Calculated properties

HSE gives a (100)-oriented tetragonal ordered In0.8Ga0.2P0.8As0.2 surface [I-4m2] (6.2-Å-thick slab) a conduction band minimum below the vacuum level of 4.54 eV.